Computed values

When CuAu-ordered InGaSb2 in P-4m2 (-1% biaxial strain in the (001) plane) is calculated with DFT-LDA, the E(ε) − E(0) is 1.705 meV/atom and the average in-plane stress (tensile positive) is -0.770 GPa.